Computed values

compound & case & functional & remark & molecular adsorption energy (negative if bound) [eV] \\
\hline
bare W(110) & dimethylbis(methylcyclopentadienyl)hafnium adsorbed on a full inhibitor layer of aniline (bound by aniline → C6H6N* + ½ H2; 2.0 per nm²), 1.48 nm² cell & optB88-vdW//r²SCAN+rVV10 & not checked against measurements & -1.17 \\